Calculated properties

Calculations on BaRh4B (P6/mmm) with r2SCAN meta-GGA yield a bare Drude plasma energy of 3.40 eV, a minimum Drude plasma frequency over polarization directions of 3.29 eV, a plasmonic figure of merit −ε′/ε″ at 633 nm of 0.25, a total solar absorptance of an opaque surface of 37 %, a daylight transmittance of a 10 nm film of 20 % and a hyperbolic window width of 0.00 eV.
With r2SCAN meta-GGA, we obtain for Y2FeCuC (P4/mmm) a bare Drude plasma energy of 2.77 eV, a lowest plasmon frequency of 13.90 eV, a total solar absorptance of an opaque surface of 50 %, a daylight transmittance of a 10 nm film of 29 %, a hyperbolic window width of 0.00 eV and an absorptive part ε2 of the interband dielectric function averaged from 800 to 2500 nm of 23.
Calculations on Sr7Pt3 (Pnma) with r2SCAN meta-GGA yield a bare Drude plasma energy of 1.62 eV, a minimum Drude plasma frequency over polarization directions of 1.50 eV, a lowest plasmon frequency of 7.25 eV, a plasmonic figure of merit −ε′/ε″ at 633 nm of 0.50, a total solar absorptance of an opaque surface of 45 % and a daylight transmittance of a 10 nm film of 45 %.
With r2SCAN meta-GGA, we obtain for CaAg2Au8 (C2/m) a bare Drude plasma energy of 5.92 eV, a minimum Drude plasma frequency over polarization directions of 5.47 eV, a plasmonic figure of merit −ε′/ε″ at 633 nm of 1.7, a total solar absorptance of an opaque surface of 26 %, a daylight transmittance of a 10 nm film of 45 % and a hyperbolic window width of 0.00 eV.